Calculations on Al(Me-amd)Cl adsorbed on Al/Cu-terminated θ-CuAl2(101) (Me-amd: N,N'-dimethylacetamidinate) with rev-vdW-DF2 yield a d_min(Al–Cu), adsorbate Al to surface Cu of 2.33 angstrom, a shortest Al_ads–Al_surf distance of 2.90 angstrom, a d_min(N–Al), adsorbate N to surface Al of 2.07 angstrom, a length of the longest Al-N bond within the adsorbed species of 2.05 angstrom, a length of the longest C-N bond within the adsorbed species of 1.48 angstrom and an Al-C bond length of the adsorbed species of 2.45 angstrom.